First-principles data

compound & symmetry & system & theory & remark & result \\
\hline
orthorhombic BaVO2H & Pmmm & F on the O site, 1 of 12 replaced & DFT-HSE06 & - & average DOS within approximately ±0.4 eV of the Fermi level 0.058 states/eV per atom; electron spin polarization in an energy window around EF 99.68 %; total magnetization of the cell 13 μB; largest on-site spin moment 1.686 μB \\
SnGe3S6SeTe & R3m & - & DFT-PBEsol & - & V/N 21.3 Å^3/atom \\
tetragonal Ag2AlBO4 & I-4 & - & r²SCAN+rVV10 & - & ΔHf -1.90 eV atom⁻¹ \\
cubic SrCa3Mg & Pm-3m & Zn on the Mg site, 1 of 6 replaced & DFT-HSE06 & - & energy of substitution 0.00 eV \\
Y2NBi & - & (100) slab, with a thickness of about 11 Å, orientation given in the ordered crystal's own axes & DFT-r2SCAN & doubtful & workfunction 3.29 eV \\
hexagonal HfPtAl & P-62m & (10-10) surface plane, 12.3 Å thick & DFT (LDA) & - & workfunction 4.28 eV \\
rhombohedral Ba2AuP & R-3m & (11-20) surface plane, 9.3 Å thick & r²SCAN+D3(BJ) & - & valence band maximum below the vacuum level 3.21 eV \\
tetragonal Rh2Pd & I4/mmm & (100) surface plane, 8.1 Å thick & DFT-PBEsol & - & workfunction 4.80 eV \\
orthorhombic Zr2CoNiSb2 & Fdd2 & Pt on the Co site, 1 of 4 replaced & HSE12s & - & average DOS within approximately ±0.4 eV of the Fermi level 0.369 states/eV per atom \\
monoclinic SrZnB2O5 & C2 & neutral B self-interstitial, 27 atoms per supercell & DFT-HSE06 & - & computed HOMO-LUMO gap 1.715 eV; total magnetization of the cell 1 μB; largest on-site spin moment 0.255 μB \\
monoclinic Mg3Pt4Zn & C2/m & In on the Mg site (next to 8 Pt and 4 Zn), 1 of 12 replaced & DFT-HSE06 & - & energy of substitution 0.75 eV \\
trigonal SrAg2Te2 & P-3m1 & - & DFT-PBEsol & - & ΔHf -0.71 eV atom⁻¹ \\
monoclinic SrYO & C2/m & (001) surface plane, 7.8 Å thick & r²SCAN+D3(BJ)-ATM & - & surface energy γ 0.72 J/m^2 \\
tetragonal LaTa2Ru3 & P4/mmm & (110) surface plane, 6.6 Å thick & TM & - & average DOS within approximately ±0.2 eV of the Fermi level 1.166 states/eV per atom \\
Ba2LaTaO6 & R-3 & - & RS-DDH & - & computed width of the largest electronic gap close to EF 5.731 eV; computed HOMO-LUMO gap 5.731 eV \\
Au3Ag4 & Immm & (010) surface, 4.1 Å film & MACE-MPA-0 (machine-learned potential) & - & surface energy γ 0.83 J/m^2 \\
Hf2ZrTaS8 & C2/m & - & rVV10 & - & V/N 22.0 Å^3/atom \\
ZnInGa & P-1 & - & DFT-PBEsol & - & average DOS within approximately ±0.4 eV of the Fermi level 0.344 states/eV per atom \\
Ba3WO6 & R-3 & - & GW (G₀W₀@r²SCAN) & - & computed VBM–CBM gap 4.56 eV \\
tetragonal CdHgTe2 & I-42d & (110) surface plane, 13.8 Å thick & DFT-PBEsol & - & valence band maximum below the vacuum level 5.03 eV \\
hexagonal Zr3Ti2Ir3 & P6_3/mcm & - & MACE-MPA-0 (machine-learned potential) & - & ΔHf -0.78 eV atom⁻¹ \\
Cs5HBr4 & Fmmm & S substituting for Br (site 2 of 2), 1 in 12 & r²SCAN+D3(BJ) & doubtful: the cell isn't fully relaxed & total magnetization of the cell 1 μB; largest on-site spin moment 0.789 μB \\
BeCdSi2P4 & I-4 & - & DFT-PBEsol & - & K0 89 GPa \\
rhombohedral Ta4Cr9 & R-3m & - & DFT-HSE06 & - & average DOS within approximately ±0.4 eV of the Fermi level 0.533 states/eV per atom \\
orthorhombic Nb5Ru6Pt & Immm & (001) surface plane, 19.0 Å thick & DFT-HSE06 & doubtful: it includes the strain energy of another functional's geometry & surface energy γ 2.81 J/m^2 \\
monoclinic Ca2Pd6Sb & C2/m & Co on the Pd site (10-fold site), 1 of 24 replaced & DFT-r2SCAN & - & lattice constant a 9.835 Å; b lattice parameter 5.696 Å; c 6.278 Å; ⟨d⟩ from the doped site to its 10 NNs 2.778 Å; ΔV/V (per-atom volumes) -0.427 % \\
monoclinic YAu4 & C2/m & (110) surface plane, 10.6 Å thick & DFT-r2SCAN & - & workfunction 4.71 eV \\
tetragonal La2Pd3AlSi4 & P-4m2 & neutral vacant Si site (site 1 of 3), pure-element reservoirs, 40-atom supercell & DFT-PBEsol & - & formation energy E_f 1.71 eV \\
AgAl3As2Se2 & P-4m2 & - & PET-MAD-S 1.6 (machine-learned potential) & - & ΔHf -0.66 eV atom⁻¹ \\
monoclinic Cd5ZnS6 & Pm & - & DFT-r2SCAN & - & lattice constant a 7.103 Å; b lattice parameter 4.085 Å; c 10.06 Å \\
Ni2SiO4 spinel & - & H on the O site, H doping level: 12.5% & TM & - & total magnetization of the cell 7 μB; largest on-site spin moment 1.652 μB \\
monoclinic WCu4 & Pm & neutral Cu-on-W antisite (14-fold site), 30 atoms per supercell & BEEF-vdW & - & average DOS within approximately ±0.4 eV of the Fermi level 0.536 states/eV per atom \\